Crystal	Space group	System	Theory	Remark	Result
YAlO₃	Imma	-	DD-r2SCANH+SOC	-	theoretical E_g^dir 7.205 eV
Sr₂BiSbO₆	R3̄	-	r²SCAN	-	minimum optical phonon frequency ω_min at the Γ point (imaginary modes negative) 69.19 cm-1; one-third of the trace of the high-frequency dielectric tensor 4.599; mean long-wavelength refractive index 2.144; birefringence n_∥ − n_⊥ relative to the optic axis -0.082
Rh₂Ni₃	Immm	-0.5% isotropic strain within the (100) plane	r²SCAN	without LO-TO splitting	highest-frequency Γ mode without LO–TO splitting 249 cm-1
SnHf₂SiO₈	Immm	-	PET-OMAD-S (machine-learned potential)	without LO-TO splitting	highest-frequency Γ mode without LO–TO splitting 804 cm-1
Hf₂SnN	R3̄m	-	PBEsol	-	minimum optical phonon frequency ω_min at the Γ point (imaginary modes negative) 79.16 cm-1
Cd2ZnSeTe2	I-4m2	+1.2% shear strain between [001] and [100]	PBEsol	-	theoretical VBM–CBM gap 0.6 eV
MgGeO₃	R32	-	r2SCAN+D3(BJ)-ATM	doubtful	reciprocal of the direction-averaged inverse hole effective mass 2.585 m₀
ZnSc₂In	Pmmm	-	r²SCAN	-	room-temperature resistivity 26 uOhm cm